Relaxed structures from a DFT study of the gas-phase protolysis Ti(N(CH3)2)4 + CH3CH(CH3)OH → Ti(CH3CH(CH3)O)(N(CH3)2)3 + HN(CH3)2

They can include metastable forms and fragments. Learned potentials proposed many of the starting structures.

A free molecule (9 C, 25 H, 3 N, 1 O and 1 Ti atoms, singlet), relaxed in ωB97X-D3(BJ):
39
pbc="F F F"
Ti 0.271 0.063 0.326
C -1.941 1.635 -2.048
H -2.45 2.03 -2.942
H -2.28 2.213 -1.174
H -2.244 0.586 -1.904
C -0.424 1.729 -2.194
H -0.149 2.794 -2.323
C 0.091 0.948 -3.4
H -0.33 1.344 -4.338
H 1.188 1.01 -3.455
H -0.191 -0.114 -3.315
O 0.21 1.273 -1.022
C 3.088 -0.336 -0.213
H 2.903 0.712 -0.497
H 3.869 -0.342 0.573
H 3.502 -0.857 -1.099
N 1.862 -0.958 0.25
C 2.025 -2.346 0.622
H 2.407 -2.954 -0.223
H 1.062 -2.77 0.942
H 2.744 -2.462 1.458
C -0.7 2.075 2.149
H -0.134 2.987 2.424
H -1.465 1.907 2.932
H -1.228 2.283 1.205
N 0.172 0.926 2.001
C 0.914 0.609 3.201
H 0.237 0.362 4.043
H 1.569 -0.257 3.024
H 1.548 1.458 3.525
C -1.254 -2.013 -0.88
H -0.401 -1.828 -1.556
H -1.225 -3.086 -0.603
H -2.184 -1.843 -1.458
N -1.171 -1.159 0.288
C -2.251 -1.362 1.226
H -2.275 -2.406 1.597
H -2.129 -0.696 2.092
H -3.238 -1.156 0.766

The products' complex (11 C, 32 H, 4 N, 1 O and 1 Ti atoms, singlet), relaxed in ωB97X-D3(BJ):
49
pbc="F F F"
Ti -0.101 -0.187 0.211
C -1.737 1.519 1.943
H -2.124 1.224 2.941
H -2.447 1.15 1.187
H -1.748 2.627 1.909
N -0.411 0.984 1.707
C 0.534 1.492 2.676
H 1.537 1.085 2.491
H 0.604 2.599 2.644
H 0.241 1.223 3.712
C -1.975 -1.842 1.817
H -2.954 -1.463 2.176
H -2.038 -2.95 1.806
H -1.219 -1.551 2.562
N -1.637 -1.302 0.52
C -2.68 -1.51 -0.458
H -2.483 -0.926 -1.371
H -3.666 -1.177 -0.075
H -2.793 -2.577 -0.746
C 1.287 -1.199 -2.609
H 1.348 -1.817 -3.524
H 1.112 -0.15 -2.881
H 2.25 -1.27 -2.083
N 0.223 -1.642 -1.707
C 0.404 -3.031 -1.286
H 1.336 -3.101 -0.707
H -0.427 -3.324 -0.629
H 0.466 -3.73 -2.14
C 1.867 -1.703 1.807
H 2.572 -2.5 1.494
H 2.288 -1.234 2.719
H 0.922 -2.194 2.091
N 1.642 -0.741 0.755
C 2.848 -0.072 0.324
H 2.621 0.661 -0.466
H 3.597 -0.785 -0.08
H 3.34 0.474 1.155
C 0.813 3.123 -0.854
H 1.123 2.828 0.16
H 1.621 2.864 -1.558
H 0.675 4.216 -0.872
C -0.473 2.398 -1.239
H -1.259 2.678 -0.513
C -0.949 2.778 -2.639
H -0.181 2.516 -3.386
H -1.873 2.233 -2.89
H -1.151 3.859 -2.711
O -0.281 0.998 -1.191
H -0.662 -1.552 -2.192

The reactants' complex (11 C, 32 H, 4 N, 1 O and 1 Ti atoms, singlet), relaxed in ωB97X-D3(BJ):
49
pbc="F F F"
Ti -0.1 0.429 -0.962
C 2.732 -0.433 -0.708
H 3.186 -0.787 -1.655
H 2.838 0.661 -0.669
H 3.321 -0.863 0.125
N 1.33 -0.806 -0.617
C 1.129 -2.243 -0.682
H 0.057 -2.487 -0.63
H 1.526 -2.666 -1.626
H 1.63 -2.766 0.156
C 0.391 -0.251 -3.843
H 0.674 0.496 -4.611
H -0.125 -1.081 -4.366
H 1.316 -0.65 -3.403
N -0.443 0.333 -2.817
C -1.686 0.879 -3.325
H -1.507 1.689 -4.06
H -2.286 1.301 -2.502
H -2.3 0.105 -3.827
C 0.435 3.373 -1.365
H 0.061 3.138 -2.372
H 1.457 3.79 -1.469
H -0.203 4.17 -0.935
N 0.43 2.186 -0.54
C 0.916 2.411 0.808
H 1.948 2.814 0.804
H 0.946 1.471 1.383
H 0.278 3.128 1.361
C -2.505 -1.147 -0.54
H -2.021 -1.621 -1.409
H -2.651 -1.927 0.234
H -3.51 -0.811 -0.864
N -1.707 -0.039 -0.051
C -2.35 0.677 1.03
H -3.328 1.095 0.717
H -1.722 1.514 1.368
H -2.538 0.019 1.901
C -0.444 -2.065 2.744
H 0.142 -2.989 2.873
H -1.35 -2.135 3.369
H -0.76 -1.992 1.692
C 0.394 -0.851 3.133
H -0.222 0.059 2.984
C 0.845 -0.894 4.585
H 1.455 -0.01 4.824
H 1.458 -1.792 4.764
H -0.021 -0.918 5.265
O 1.57 -0.759 2.334
H 1.314 -0.753 1.393
